First-principles data

Compound, Space group, Functional, Remark, Formation energy [eV/atom]
monoclinic OSSb₂Se, No. 12, PBEsol, doubtful: it includes the strain energy of another functional's geometry, -0.57
Al2PAs, C2/m, PBEsol, -, -0.23
trigonal Ir₃Si₂, No. 164, MS-PBEl, -, -0.58
orthorhombic Ca₂Cu₂Sn, No. 65, PET-OMat-S (machine-learned potential), doubtful: it relaxed to a cell whose proportions differ from the given one's by over 8%, -0.34
monoclinic BrClP₂Sr₄, No. 10, GAM, -, -1.32
monoclinic As₄Ge₂K₃Rb, No. 8, MACE-MPA-0 (machine-learned potential), -, -0.39
rhombohedral CdPt₄, No. 166, HSE06, -, -0.11
tetragonal Mg₂Pt₃Ta, No. 123, r2SCAN+SOC, -, -0.79
monoclinic MgPSbSi, No. 9, MACE-MPA-0+D3(BJ) (machine-learned potential), -, -0.20
cubic CoPt₇, No. 225, LDA, -, -0.01
Ba3SnO4, I4/mmm, r2SCAN+rVV10, -, -2.26
rhombohedral Nb₃S₈Ti, No. 160, r2SCAN, doubtful: it includes the strain energy of another functional's geometry, -1.25
TiAs2O6Cl2, P-3, r2SCAN+D3(BJ), -, -1.73
NiGa2S4, C2/m, optB86b-vdW, doubtful: it includes the strain energy of another functional's geometry, -0.66
trigonal As₂Cu₂SrZn, No. 164, BEEF-vdW, -, -0.39
trigonal ordered Hf₁.₅Zr₀.₅S, No. 164, optB88-vdW, doubtful: it includes the strain energy of another functional's geometry, -1.14